Computed values

According to PET-OMat-S (machine-learned potential), tetragonal GaIn3As4 (#139) (under 0.5 GPa) has an atomic volume of 23 Å³ per atom.
According to BEEF-vdW, BaZn2Bi2 (I4/mmm) (+1% uniaxial strain along [110]) has an atomic volume of 30 Å³ per atom.
According to r²SCAN+D3(BJ), trigonal Sn2Hf3Se7Te3 (#156) has an atomic volume of 27 Å³ per atom.
According to LDA+U, trigonal CuCa2PbSi2O8 (#164) has an atomic volume of 12 Å³ per atom.